First-principles data

Within G0W0 with the Wannier-Mott model (from r2SCAN), LiMgAs (F-43m) (remark: estimated for the indirect exciton, with the direct one at 3.01 eV, and with the binding by the Wannier-Mott model) is found to have a calculated G0W0+BSE optical gap of 2.51 eV.
Within r2SCAN+rVV10, Sr1 Te5 Th2 (I4/mcm) is found to have a mean atomic volume of 33.1 Å³/atom.
The (20-23) surface of MnAl2Si (P63/mmc) was studied in r2SCAN, where its surface energy equals 1.56 J/m^2.
Within r2SCAN, for the best-conducting or the mean polarisation, Tm3Ni2Ga9 (Immm) (remark: above a zero of ε1 at 1.17 eV that is too damped to count) is found to have a lowest plasmon energy for the electric field along the most conductive direction or averaged over directions of 14.72 eV.
Al3 C3 Lu1 (Pbca) was studied in r2SCAN, where its magnetization M equals 0.00 μB/atom.
Within r2SCAN, Be3 Co1 (I4/mmm) is found to have a bulk modulus of 163 GPa.
Within r2SCAN, Ba1 Bi2 Mn2 (P-3m1) is found to have a crystal density of 6.85 g/cc, an energy above the lowest-energy combination of other phases of 49 meV atom⁻¹ and an E_coh per atom of 3.11 eV atom⁻¹.
Within r2SCAN, Ba1 Ca6 Mg6 (R3m) is found to have a magnetization M of 0.00 μB/atom.
C2 N1 Ti3 (Immm) was studied in r2SCAN, where its electrical resistivity due to phonon scattering at 300 K in the direction of highest conductivity, calculated with r²SCAN equals 12.28 uOhm cm, its resistivity ratio of the least conductive to the most conductive direction at the r2SCAN level equals 1.17, its ρph(77 K) from Ziman's formula with r2SCAN equals 0.57 uOhm cm, its temperature coefficient of the phonon-limited resistivity at 300 K in r2SCAN equals 0.518 % per K, its electron transport lifetime τtr at 300 K (Drude model, r2SCAN) equals 12.7 fs and its plasma energy ħω_p (r2SCAN) equals 5.40 eV.
Within strained cells' stresses (r2SCAN+rVV10), Bi1 Lu1 Te3 (R3m) is found to have a longitudinal elastic constant supplied to AMSET of 58 GPa.
Within derived from Berry phases for the Born charges (r2SCAN+U), HfVO4 (P2/c) is found to have a max. principal BEC of V of 5.49 e.
Within HSE06, double perovskite Sr2ErNbO6 (remark: 4f levels left out) is found to have a calculated smallest direct gap of 4.93 eV.